formula  space group  system  functional  remark  largest shift of a host atom [Å]
Ti4Nb3Pt2  P-3m1  neutral H interstitial, 36-atom cell  r2SCAN  -  0.078
YZrPSe  R3m  neutral Se interstitial, 28-atom cell  r2SCAN  -  0.522
Rh2Lu Laves phase  -  neutral interstitial nitrogen atom, 24 atoms per supercell  r2SCAN  -  0.392
HfTa3C2  P63/mmc  neutral O interstitial, 48-atom cell  r2SCAN  -  0.041
Mn3AuN  Pm-3m  neutral B interstitial, 35-atom cell  r2SCAN  not the ground state  0.165
Pt8SrBaB2  P6/mmm, No. 191  neutral platinum vacancy (13-fold site), 36 atoms per supercell  r2SCAN  -  0.146
AuRh2Sc5  Fmmm, No. 69  neutral interstitial gold, 32 atoms per supercell  r2SCAN  -  1.344
Nb8AsP7  Amm2, No. 38  neutral interstitial niobium, 32 atoms per supercell  r2SCAN  -  1.997
Ru2SnPbO6  R3, No. 146  neutral ruthenium vacancy (site 1 of 2), 30 atoms per supercell  r2SCAN  doubtful: a reported test of magnetic order or of stability may not show what is said of it  1.424
MoCo3Si4  R3  neutral N interstitial, 32-atom cell  r2SCAN  -  0.434
HfCs2BrI5  I4mm, No. 107  neutral interstitial hydrogen atom, 36 atoms per supercell  PBEsol  -  0.217
Sc2HfB6  P6/mmm  neutral B interstitial, 27-atom cell  r2SCAN  -  0.725
cotunnite-type calcium hydride  -  neutral interstitial helium atom, 24 atoms per supercell  r2SCAN  -  0.242
BiMnNa  P4/nmm, No. 129  neutral interstitial manganese, 24 atoms per supercell  PBEsol  -  1.095
EuRbAsS3  P21/c, No. 14  neutral interstitial rubidium, 24 atoms per supercell  PBEsol  -  2.419
NaGeP  P63mc, No. 186  neutral interstitial hydrogen atom, 24 atoms per supercell  r2SCAN  -  0.387
FeMo4Ta5  P4/mmm, No. 123  neutral molybdenum vacancy (14-fold site), 40 atoms per supercell  r2SCAN  -  0.043
rubidium tellurate  I4/mmm, No. 139  neutral interstitial argon atom, 35 atoms per supercell  r2SCAN  -  0.365
Al8PAs3Sb4  C2  neutral F interstitial, 32-atom cell  r2SCAN  -  0.352
SnGe3Si6  Imm2, No. 44  neutral silicon vacancy (site 6 of 6), 30 atoms per supercell  r2SCAN  -  2.364
Rh2IrV  P4/mmm, No. 123  neutral interstitial carbon atom, 32 atoms per supercell  r2SCAN  -  0.109
AuAg5Zn6  P-1  neutral Zn vacancy (12-fold site), 24-atom cell  PBEsol  -  0.453
Zn6S5Se  Cm, No. 8  neutral interstitial hydrogen atom, 36 atoms per supercell  HSE06  -  0.570
Ca8SrSb6  R-3, No. 148  neutral interstitial argon atom, 30 atoms per supercell  HSE06  -  0.067
Ga7P3As3Sb  Cm, No. 8  neutral interstitial arsenic, 42 atoms per supercell  r2SCAN  -  1.248
RuTa3Se8  Cm, No. 8  neutral interstitial tantalum, 24 atoms per supercell  r2SCAN+rVV10  -  0.484
ZrCu2Sr2Se5  C2/m, No. 12  neutral interstitial selenium, 30 atoms per supercell  r2SCAN  -  1.240
In4Al3AsSb6  Cm  neutral As interstitial, 42-atom cell  PBEsol  -  1.282
Zn4Ag3MgBa2  P-4m2, No. 115  neutral silver-on-zinc antisite defect (site 2 of 3), 30 atoms per supercell  r2SCAN  doubtful: the cells may differ in a second way, such as a distortion that only some of them made, so their differences needn't come from the stated change  0.313
PtSc3C  Imma, No. 74  neutral scandium vacancy (15-fold site), 30 atoms per supercell  r2SCAN  -  0.188
AuCo3Sb12  R-3, No. 148  neutral gold-on-antimony antisite defect (next to 2 Co), 32 atoms per supercell  r2SCAN  -  0.253
Ni3PtFe4  Pmma, No. 51  neutral interstitial oxygen atom, 32 atoms per supercell  PBEsol  -  0.331